{"formula": "Ca2InSn", "sg": "P4/mmm", "xc": "DFT-r2SCAN", "absorption of a small sphere in water (400 to 700 nm) [μm²/μm³]": 29, "absorption of a small sphere in water (700 to 1350 nm) [μm²/μm³]": 4.4}
{"formula": "TiV2Pt", "sg": "P42/mmc", "xc": "DFT-r2SCAN", "absorption of a small sphere in water (400 to 700 nm) [μm²/μm³]": 12, "absorption of a small sphere in water (700 to 1350 nm) [μm²/μm³]": 2.7}
{"formula": "YAg6Al2", "sg": "P4/mmm", "xc": "DFT-r2SCAN", "absorption of a small sphere in water (400 to 700 nm) [μm²/μm³]": 31, "absorption of a small sphere in water (700 to 1350 nm) [μm²/μm³]": 3.0}
{"formula": "SrLaNi2Ge4", "sg": "Amm2", "xc": "DFT-r2SCAN", "absorption of a small sphere in water (400 to 700 nm) [μm²/μm³]": 17, "absorption of a small sphere in water (700 to 1350 nm) [μm²/μm³]": 8.4}
{"formula": "BaSrPdSi3", "sg": "Fmmm", "xc": "DFT-r2SCAN", "absorption of a small sphere in water (400 to 700 nm) [μm²/μm³]": 14, "absorption of a small sphere in water (700 to 1350 nm) [μm²/μm³]": 8.1}
{"formula": "PdPtSe4", "sg": "P2/m", "xc": "r²SCAN+rVV10", "absorption of a small sphere in water (400 to 700 nm) [μm²/μm³]": 13, "absorption of a small sphere in water (700 to 1350 nm) [μm²/μm³]": 4.4}
{"formula": "Ag12ZnAl6", "sg": "R-3", "xc": "DFT-r2SCAN", "absorption of a small sphere in water (400 to 700 nm) [μm²/μm³]": 15, "absorption of a small sphere in water (700 to 1350 nm) [μm²/μm³]": 2.9}
{"formula": "Sr2Zn4AlSi3", "sg": "P-4m2", "xc": "DFT-r2SCAN", "absorption of a small sphere in water (400 to 700 nm) [μm²/μm³]": 9.5, "absorption of a small sphere in water (700 to 1350 nm) [μm²/μm³]": 7.6}
{"formula": "RbHg3F9", "sg": "P6/mmm", "xc": "DFT-r2SCAN", "absorption of a small sphere in water (400 to 700 nm) [μm²/μm³]": 8.1, "absorption of a small sphere in water (700 to 1350 nm) [μm²/μm³]": 46}
{"formula": "Y2PdZn3Ga4", "sg": "P-4m2", "xc": "DFT-r2SCAN", "absorption of a small sphere in water (400 to 700 nm) [μm²/μm³]": 15, "absorption of a small sphere in water (700 to 1350 nm) [μm²/μm³]": 5.3}
{"formula": "CaCuAl", "sg": "Pnma", "xc": "DFT-r2SCAN", "absorption of a small sphere in water (400 to 700 nm) [μm²/μm³]": 18, "absorption of a small sphere in water (700 to 1350 nm) [μm²/μm³]": 3.9}
{"formula": "LaMgBi2", "sg": "P4/mmm", "xc": "r²SCAN+rVV10", "absorption of a small sphere in water (400 to 700 nm) [μm²/μm³]": 22, "absorption of a small sphere in water (700 to 1350 nm) [μm²/μm³]": 5.0}
{"formula": "Bi3Se4", "sg": "C2/m", "xc": "r²SCAN+rVV10", "absorption of a small sphere in water (400 to 700 nm) [μm²/μm³]": 9.1, "absorption of a small sphere in water (700 to 1350 nm) [μm²/μm³]": 3.8}
{"formula": "PdInTiTe3", "sg": "P21/m", "xc": "r²SCAN+rVV10", "absorption of a small sphere in water (400 to 700 nm) [μm²/μm³]": 13, "absorption of a small sphere in water (700 to 1350 nm) [μm²/μm³]": 4.6}
{"formula": "RhPt2Zn8", "sg": "Immm", "xc": "DFT-r2SCAN", "absorption of a small sphere in water (400 to 700 nm) [μm²/μm³]": 19, "absorption of a small sphere in water (700 to 1350 nm) [μm²/μm³]": 5.1}
{"formula": "Ti3Ru", "sg": "Immm", "xc": "DFT-r2SCAN", "absorption of a small sphere in water (400 to 700 nm) [μm²/μm³]": 11, "absorption of a small sphere in water (700 to 1350 nm) [μm²/μm³]": 4.3}